1. YAuSb (space group P63/mmc): r2SCAN meta-GGA compression modulus 79 GPa
2. Sc₅Sb₄Te (space group C2/m): r²SCAN+rVV10 compression modulus 72 GPa
3. Y₃InO₆ (space group Ia3̄): r²SCAN+rVV10 compression modulus 154 GPa
4. Nb₃Se₄ (space group P6₃/m): r2SCAN meta-GGA compression modulus 77 GPa